Simulation summary

Compound, Space group, Theory, Result
TaFe2Te3, P21/m, r2SCAN+rVV10, nearest-neighbour Fe–Fe distance 2.37 Å; minimum Fe–Te interatomic distance 2.63 Å; minimum Ta–Te interatomic distance 2.74 Å
Ru3Zr2Si4, C2/c, r2SCAN, minimum Ru–Si interatomic distance 2.35 Å; minimum Zr–Si interatomic distance 2.70 Å
CsAgI2Br6, P1, r2SCAN+rVV10, nearest-neighbour Br–Br distance 2.45 Å; minimum Ag–Br interatomic distance 2.63 Å; minimum I–Br interatomic distance 2.66 Å; minimum Cs–Br interatomic distance 3.63 Å
CrSbTe4, C2/m, r2SCAN+rVV10, minimum Cr–Te interatomic distance 2.74 Å; minimum Sb–Te interatomic distance 2.96 Å